compound & space group & case & method & remark & result \\
\hline
C (carbon) & Fd$\bar{3}$m, #227 & O–Mg complex (O$_\text{C}$–Mg$_\text{C}$), charge 0, spin 1, about Cs symmetry, nucleus: C with 3 C at 1.49 to 1.50 Å and 1 Mg at 2.43 Å, with the most spin & r²SCAN on HSE06 geometries & the ground state is unsure; in a test radical the isotropic part was over 25% off the all-electron value & ¹³C isotropic hyperfine parameter a$_{iso}$ 96.3 MHz; ¹³C anisotropic hyperfine parameter b (A∥ = a + 2b) 39.9 MHz \\
4H-SiC & P63mc & Mg on Si's site next to P on C's site, 4H polytype, charge 0, spin 1/2, on the quasi-cubic site of C and the quasi-cubic site of Si, about Cs symmetry, nucleus: C with 3 Si at 1.85 to 1.88 Å and 1 Mg at 2.13 Å, with the most spin & HSE06 & - & ¹³C isotropic hyperfine parameter a$_{iso}$ 50.7 MHz; ¹³C anisotropic hyperfine parameter b (A∥ = a + 2b) 52.3 MHz; site spin magnetisation (Voronoi-cell integration) 0.551 electrons; local s-channel spin population (PAW-sphere projection) 0.017 electrons; p contribution to the site's PAW-sphere spin magnetisation 0.296 electrons \\
sapphire (aluminum oxide) & - & C–C complex (C$_\text{O}$–C$_\text{O}$), charge 0, spin 1, about C1 symmetry, nucleus: C with 1 C at 1.43 Å and 3 Al at 1.97 to 2.05 Å, part of the defect, 1.43 Å from the atom with the most spin & HSE06 & - & ¹³C isotropic hyperfine parameter a$_{iso}$ 2.93 MHz; ¹³C anisotropic hyperfine parameter b (A∥ = a + 2b) -14.7 MHz; site spin magnetisation (Voronoi-cell integration) 0.596 electrons; local s-channel spin population (PAW-sphere projection) 0.011 electrons; p contribution to the site's PAW-sphere spin magnetisation 0.305 electrons \\